Computed values

* amorphous In-Ga-Zn-O (In:Ga:Zn = 3:1:1), O atom (bonded to 2 In and 2 Zn; to 1 In and 2 Zn without the defect; 2.71 Å from the defect) at an O vacancy holding one H (charge -1; as H on metal; the missing O was bonded to 2 In and 2 Zn; nearest metals Zn at 1.8 Å, Zn at 1.9 Å, In at 2.1 Å, In at 2.6 Å and Zn at 3.7 Å): HSE06 on r2SCAN geometries (remark: such values missed their lab check; a learned potential made the glass; it may ionize in a larger cell; metals trap two of the electrons, and in HSE06 such forms are almost never as stable as charge +1) ¹⁷O quadrupolar coupling constant C_Q 4.95 MHz
* amorphous Ga-Zn oxide (Ga:Zn = 5:1), O atom (bonded to 3 Ga; 3.13 Å from the defect) at an O vacancy with one H 2.2 Å away (charge -1; as H on metal; the missing O was bonded to 2 Ga and 1 Zn; the metals nearest to the vacant site are Ga at 1.6 Å, Ga at 1.7 Å, Zn at 2.4 Å, Ga at 3.0 Å and Ga at 3.1 Å): LAK on r2SCAN geometries (remark: such values missed their lab check; a learned potential made the glass; metals trap two of the electrons) ¹⁷O quadrupolar coupling constant C_Q 4.43 MHz
* amorphous ternary oxide containing indium and zinc in a mole ratio of 2 to 1, O atom (bonded to 4 In; 2.04 Å from the defect) at an O vacancy (charge +2; the missing O was bonded to 3 In; nearest metals In at 1.9 Å, In at 2.2 Å, In at 2.5 Å, In at 3.0 Å and In at 3.2 Å): HSE06 on r2SCAN geometries (remark: such values missed their lab check; a learned potential made the glass) ¹⁷O quadrupolar coupling constant C_Q 3.14 MHz
* amorphous ternary oxide containing indium and zinc in a mole ratio of 1 to 2, O atom (bonded to 4 Zn; 3.95 Å from the defect) at interstitial H (charge -1; as a hydroxyl; nearest metals Zn at 2.5 Å, Zn at 2.5 Å, In at 2.7 Å, In at 2.9 Å and Zn at 3.0 Å): LAK on r2SCAN geometries (remark: such values missed their lab check; a learned potential made the glass; it may ionize in a larger cell; metals trap two of the electrons, and in HSE06 such forms are almost never as stable as charge +1; includes a lasting rearrangement of the glass) ¹⁷O quadrupolar coupling constant C_Q 1.55 MHz
* amorphous In-Ga oxide (In:Ga = 1:2), O atom (bonded to 1 In and 2 Ga; 3.14 Å from the defect) at an O vacancy holding one H (charge -1; as H on metal; the missing O was bonded to 3 Ga; nearest metals Ga at 1.9 Å, Ga at 2.2 Å, Ga at 2.5 Å, Ga at 2.5 Å and Ga at 2.9 Å): HSE06 on r2SCAN geometries (remark: such values missed their lab check; a learned potential made the glass; metals trap two of the electrons, and in HSE06 such forms are almost never as stable as charge +1; includes a lasting rearrangement of the glass) ¹⁷O quadrupolar coupling constant C_Q -5.44 MHz
* amorphous In-Ga-Zn-O (In:Ga:Zn = 4:1:1), O atom (bonded to 2 In and 1 Ga; 2.45 Å from the defect) at interstitial H (charge -1; as H on metal; nearest metals Ga at 1.6 Å, Zn at 1.8 Å, In at 2.5 Å, Zn at 2.7 Å and Ga at 3.1 Å): LAK on r2SCAN geometries (remark: such values missed their lab check; a learned potential made the glass; usually not the lowest form at this charge; includes a lasting rearrangement of the glass) ¹⁷O quadrupolar coupling constant C_Q 4.82 MHz
* amorphous ternary oxide containing indium and zinc in a mole ratio of 1 to 3, O atom (bonded to 1 In and 3 Zn; 3.62 Å from the defect) at an O vacancy (charge +2; the missing O was bonded to 3 In and 1 Zn; nearest metals In at 2.0 Å, Zn at 2.3 Å, In at 2.4 Å, In at 2.7 Å and In at 3.5 Å): LAK on r2SCAN geometries (remark: such values missed their lab check; a learned potential made the glass; includes a lasting rearrangement of the glass) ¹⁷O quadrupolar coupling constant C_Q 4.07 MHz
* amorphous In-Ga-Zn-O (In:Ga:Zn = 1:2:1), O atom (bonded to 1 In, 1 Ga and 1 Zn; 3.09 Å from the defect) at an O vacancy (charge 0; the missing O was bonded to 1 In, 1 Ga and 1 Zn; nearest metals In at 1.3 Å, Ga at 1.7 Å, Zn at 3.2 Å, In at 3.4 Å and Zn at 3.5 Å): HSE06 on r2SCAN geometries (remark: such values missed their lab check; a learned potential made the glass; includes a lasting rearrangement of the glass) ¹⁷O quadrupolar coupling constant C_Q 4.72 MHz
* amorphous In-Zn oxide (In:Zn = 1:5), O atom (bonded to 4 Zn at 1.97 to 2.03 Å), defect-free, quenched sample 3: r2SCAN meta-GGA (remark: such values missed their lab check; a learned potential made the glass) ¹⁷O quadrupolar coupling constant C_Q -2.26 MHz, EFG asymmetry parameter η 0.56
* amorphous In-Ga-Zn oxide (In:Ga:Zn = 1:1:2), O atom (bonded to 2 In and 2 Zn; 3.15 Å from the defect) at an O vacancy holding one H (charge -1; as H on metal; the missing O was bonded to 1 In, 1 Ga and 1 Zn; nearest metals Ga at 1.7 Å, In at 2.2 Å, Zn at 2.4 Å, Zn at 3.1 Å and Zn at 3.2 Å): HSE06 on r2SCAN geometries (remark: such values missed their lab check; a learned potential made the glass; it may ionize in a larger cell; metals trap two of the electrons, and in HSE06 such forms are almost never as stable as charge +1) ¹⁷O quadrupolar coupling constant C_Q 2.51 MHz
* amorphous In-Ga-Zn-O (In:Ga:Zn = 3:1:2), O atom (bonded to 3 In and 1 Zn; 3.83 Å from the defect) at an O vacancy with one H 2.8 Å away (charge -1; as H on metal; the missing O was bonded to 1 In, 1 Ga and 2 Zn; the metals nearest to the vacant site are Ga at 1.5 Å, In at 1.8 Å, Zn at 2.7 Å, Zn at 2.9 Å and Zn at 3.0 Å): LAK on r2SCAN geometries (remark: such values missed their lab check; a learned potential made the glass; it may ionize in a larger cell; metals trap two of the electrons, and in HSE06 such forms are almost never as stable as charge +1) ¹⁷O quadrupolar coupling constant C_Q 3.49 MHz
* amorphous In-Ga oxide (In:Ga = 2:1), O atom (bonded to 2 In and 1 Ga; 3.60 Å from the defect) at an O vacancy (charge +2; the missing O was bonded to 3 Ga; nearest metals Ga at 2.2 Å, Ga at 2.5 Å, Ga at 2.6 Å, Ga at 2.8 Å and Ga at 3.1 Å): r2SCAN meta-GGA (remark: such values missed their lab check; a learned potential made the glass; the structure isn't a minimum in HSE06) ¹⁷O quadrupolar coupling constant C_Q 4.98 MHz, EFG asymmetry parameter η 0.59
* amorphous In-Ga-Zn-O (In:Ga:Zn = 2:1:3), O atom (bonded to 2 In and 1 Zn; 2.95 Å from the defect) at interstitial H (charge -1; as H on metal; nearest metals Zn at 1.7 Å, In at 1.8 Å, Zn at 2.7 Å, Zn at 2.8 Å and Zn at 3.0 Å): HSE06 on r2SCAN geometries (remark: such values missed their lab check; a learned potential made the glass; usually not the lowest form at this charge; includes a lasting rearrangement of the glass) ¹⁷O quadrupolar coupling constant C_Q 4.48 MHz
* amorphous In-Zn oxide (In:Zn = 1:1), O atom (bonded to 2 In and 2 Zn at 1.97 to 2.24 Å), defect-free, quenched sample 6: r2SCAN meta-GGA (remark: such values missed their lab check; a learned potential made the glass) ¹⁷O quadrupolar coupling constant C_Q 3.25 MHz, EFG asymmetry parameter η 0.89
* amorphous ternary oxide containing indium and gallium in a mole ratio of 3 to 1, O atom (bonded to 3 In; to 4 In without the defect; 2.67 Å from the defect) at interstitial H (charge -1; as a hydroxyl; nearest metals In at 2.3 Å, In at 2.4 Å, In at 2.7 Å, In at 2.9 Å and In at 2.9 Å): r2SCAN meta-GGA (remark: such values missed their lab check; a learned potential made the glass; metals trap two of the electrons, and in HSE06 such forms are almost never as stable as charge +1) ¹⁷O quadrupolar coupling constant C_Q 3.63 MHz, EFG asymmetry parameter η 0.71
* amorphous InGaZnO4 (cooled at 3 K/ps), O atom (bonded to 1 In, 1 Ga and 2 Zn; 2.68 Å from the defect) at an O vacancy holding one H (charge -1; as H on metal; the missing O was bonded to 3 Ga; nearest metals Ga at 1.7 Å, Ga at 2.0 Å, Ga at 2.2 Å, Ga at 3.0 Å and Zn at 3.3 Å): r2SCAN meta-GGA (remark: such values missed their lab check; a learned potential made the glass; metals trap two of the electrons, and in HSE06 such forms are almost never as stable as charge +1) ¹⁷O quadrupolar coupling constant C_Q -2.25 MHz, EFG asymmetry parameter η 0.55